r²SCAN+rVV10 predicts that chalcopyrite Ga0.5Al0.5As has a formation energy of -0.52 eV per atom.
r²SCAN+rVV10 gives LaY2Te4 (001) [Cmcm] a work function of 3.78 eV.
Boltzmann equation in r²SCAN+U predicts that kagome-staircase Ni3V2O8 (temperature: 300) has a mean width of the phonons, as a share of their frequency, at 300 K by the Boltzmann equation in r2SCAN+U of 1.40 % and a share of the lattice thermal conductivity that is tunnelling between modes at 300 K by the Boltzmann equation in r2SCAN+U of 3.00 %.
r²SCAN+rVV10 predicts that HgGaSbTe [R3m] (temperature: 300, grain: 1) has a share of the heat-carrying phonons' scattering that is by four-phonon collisions at 300 K by the Boltzmann equation in r2SCAN of 31.2 % and a free path beyond which half of the heat is carried at 300 K by the Boltzmann equation in r2SCAN of 14.0 nm.